Simulation summary

Task: estimate the DFT (PBEsol) result for a neutral O vacancy in Ti4C3O [Cmmm] (32-atom cell).
Answer: electronic density of states near the Fermi level (within about 0.4 eV) 0.309 states/eV per atom

Q: What does DFT (PBEsol) give for Ir8Ni [Immm, #71]?
A: The electronic density of states near the Fermi level (within about 0.4 eV) is 1.088 states/eV per atom.

Task: estimate the hybrid DFT (HSE06) result for the In(Ge) defect (site 1 of 3) in GeSiCSn [Cm, #8] (1 out of 6).
Answer: electronic density of states near the Fermi level (within about 0.4 eV) 0.064 states/eV per atom

Q: What does DFT (PBEsol) give for FeB2O4 [C2/c, #15] (remark: not the ground state)?
A: The electronic density of states near the Fermi level (within about 0.4 eV) is 0.128 states/eV per atom, the spin polarisation in the vicinity of the Fermi level is -97.59 % and the highest spin moment of any atom is 3.509 μ_B.

Task: estimate the optB88-vdW result for HfCuAl5 [P4/mmm, #123].
Answer: electronic density of states near the Fermi level (within about 0.4 eV) 0.419 states/eV per atom

Q: What does optB88-vdW give for Zr2Ti2Se5Te3 [P1, #1]?
A: The electronic density of states near the Fermi level (within about 0.4 eV) is 0.395 states/eV per atom.

Task: estimate the HSE03 result for the P(N) defect in Ba8AuN2 [P-1, #2] (1 out of 6).
Answer: electronic density of states near the Fermi level (within about 0.4 eV) 0.815 states/eV per atom

Task: estimate the optB88-vdW result for SnGeIn4Te8 [C2/m, #12].
Answer: electronic density of states near the Fermi level (within about 0.4 eV) 0.292 states/eV per atom

Q: What does r2SCAN+rVV10 give for the Mn(Ti) defect in CaTi2O4 [Cmcm, #63] (1 out of 12)?
A: The electronic density of states near the Fermi level (within about 0.4 eV) is 0.314 states/eV per atom, the spin polarisation in the vicinity of the Fermi level is -20.07 %, the total spin magnetic moment of the cell is 3.011 μ_B and the highest spin moment of any atom is 4.129 μ_B.

Task: estimate the hybrid DFT (HSE06) result for Ge substituting for C in LaCo3CuC [P6/mmm] (1 in 6).
Answer: electronic density of states near the Fermi level (within about 0.4 eV) 0.380 states/eV per atom

Task: estimate the DFT (r2SCAN) result for Ti5InGa2 [I4/mcm, #140].
Answer: electronic density of states near the Fermi level (within about 0.4 eV) 1.191 states/eV per atom

Q: What does DFT-LDA give for Ca3Cu8Ga3 [P-1, #2]?
A: The electronic density of states near the Fermi level (within about 0.4 eV) is 0.418 states/eV per atom.

Task: estimate the DFT (PBEsol) result for Sc6ZnBi2 [P-62m, #189].
Answer: electronic density of states near the Fermi level (within about 0.4 eV) 1.334 states/eV per atom

Q: What does MS-PBEl give for AuInBi [P3m1, #156]?
A: The electronic density of states near the Fermi level (within about 0.4 eV) is 0.388 states/eV per atom.

Task: estimate the TM result for Cu2GeTe3 [Cm].
Answer: electronic density of states near the Fermi level (within about 0.4 eV) 0.222 states/eV per atom

Task: estimate the r2SCAN+rVV10+SOC result for the Bi(Si) defect (next to 7 Co and 1 Pt) in Co3Pt2NiSi3 [P3m1, #156] (1 out of 12).
Answer: electronic density of states near the Fermi level (within about 0.4 eV) 0.571 states/eV per atom

Task: estimate the DFT (PBEsol) result for the Pd(Pt) defect in L10 CoPt [P4/mmm, #123] (1 out of 16).
Answer: electronic density of states near the Fermi level (within about 0.4 eV) 1.172 states/eV per atom, spin polarisation in the vicinity of the Fermi level -55.23 %, total spin magnetic moment of the cell 36.03 μ_B and highest spin moment of any atom 1.891 μ_B

Q: What does DFT (r2SCAN) give for the Ga(Au) defect (next to 10 Au and 2 Sn) in zeta′-Au5Sn (5% Ga doping) (remark: doubtful)?
A: The electronic density of states near the Fermi level (within about 0.4 eV) is 0.238 states/eV per atom.

Q: What does hybrid DFT (HSE06) give for Hf3AlN2 [P63/mmc]?
A: The electronic density of states near the Fermi level (within about 0.4 eV) is 0.271 states/eV per atom.

Task: estimate the r2SCAN+rVV10 result for the Ni(Pd) defect (next to 4 Hf and 8 Pd) in ScHfPd6 [P4/mmm, #123] (1 out of 24) (remark: doubtful: the average over energy may be far from the value at the Fermi level itself, and can even change the other way).
Answer: electronic density of states near the Fermi level (within about 0.4 eV) 0.354 states/eV per atom

Task: estimate the hybrid DFT (HSE06) result for Ta3Ag [Pm-3n, #223].
Answer: electronic density of states near the Fermi level (within about 0.4 eV) 1.028 states/eV per atom

Q: What does HSE12s give for the V(Ta)^0 defect (site 1 of 2) in TaWC [P-3m1, #164] (supercell of 48 atoms)?
A: The electronic density of states near the Fermi level (within about 0.4 eV) is 0.334 states/eV per atom.

Task: estimate the r2SCAN+rVV10 result for Au6Ag15Zn10Ni2 [P1, #1] (large pair separation).
Answer: electronic density of states near the Fermi level (within about 0.4 eV) 0.330 states/eV per atom

Task: estimate the hybrid DFT (HSE06) result for the V(C)^0 defect (site 1 of 5) in Hf2Zr2MoC5 [R3m, #160] (supercell of 30 atoms).
Answer: electronic density of states near the Fermi level (within about 0.4 eV) 0.213 states/eV per atom

Task: estimate the hybrid DFT (HSE06) result for Ti8Ni2CuAg [I4/mmm].
Answer: electronic density of states near the Fermi level (within about 0.4 eV) 0.491 states/eV per atom, Voigt–Reuss–Hill shear modulus 54.25 GPa, Young's modulus E in the Hill approximation 143.9 GPa, largest normal-mode wavenumber at the simulation cell's Brillouin-zone center 323.3 cm^-1, formation energy referenced to the P4/mmm phases of Ti4NiCu and Ti4NiAg 9.845 meV/atom and Poisson's ratio (Hill) 0.326

Task: estimate the SOGGA result for CaPdPtGe2 [I-4m2, #119].
Answer: electronic density of states near the Fermi level (within about 0.4 eV) 0.504 states/eV per atom

Q: What does r2SCAN+SOC give for Cd substituting for Au in Sr2AuGe3 [Fmmm] (1 in 4)?
A: The electronic density of states near the Fermi level (within about 0.4 eV) is 0.245 states/eV per atom.

Q: What does hybrid DFT (HSE06) give for the Sc(Mg)^0 defect in Mg2Y3Sc [P4/mmm, #123] (supercell of 54 atoms)?
A: The electronic density of states near the Fermi level (within about 0.4 eV) is 0.964 states/eV per atom.

Q: What does EV93 give for a neutral Bi vacancy (site 3 of 4) in SrLa2Bi9 [P4/mmm] (24-atom cell)?
A: The electronic density of states near the Fermi level (within about 0.4 eV) is 0.565 states/eV per atom.

Task: estimate the DFT-LDA result for P substituting for C (next to 3 Ta and 3 W) in TaWMo2C4 [P3m1] (1 in 16).
Answer: electronic density of states near the Fermi level (within about 0.4 eV) 0.329 states/eV per atom

Task: estimate the DFT (PBEsol) result for FeNi2B2 [C2/m, #12].
Answer: electronic density of states near the Fermi level (within about 0.4 eV) 0.597 states/eV per atom, spin polarisation in the vicinity of the Fermi level -28.94 %, highest spin moment of any atom 1.702 μ_B and formation energy referenced to the Immm phases of Fe3B2 and Ni3B2 101.0 meV/atom

Q: What does hybrid DFT (HSE06) give for the V(Ni)^0 defect in Ni2Se3 [R-3c, #167] (supercell of 30 atoms)?
A: The electronic density of states near the Fermi level (within about 0.4 eV) is 0.431 states/eV per atom.